{"compound": "Ge-doped monoclinic (P21/c) ZrO2 with 6.25% of the cation sites substituted, the dopants filling adjacent cation planes in turn, normal to the polar phase's c axis", "system": "supercell of Zr30Ge2O64, σ_ij = 0 for all components", "method": "r²SCAN+rVV10", "remark": "not checked against measurements", "smallest pseudocubic lattice constant [Å]": 5.124, "middle pseudocubic lattice parameter [Å]": 5.154, "longest pseudocubic axis [Å]": 5.348}
{"compound": "polar o-phase of HfO2 (Pca2₁)", "system": "epitaxially strained to the (101) plane of the polar phase at -3% biaxial strain, in its own lowest-energy orientation", "method": "DFT (PBEsol)", "remark": "not checked against measurements", "smallest pseudocubic lattice constant [Å]": 4.867, "middle pseudocubic lattice parameter [Å]": 5.035, "longest pseudocubic axis [Å]": 5.230}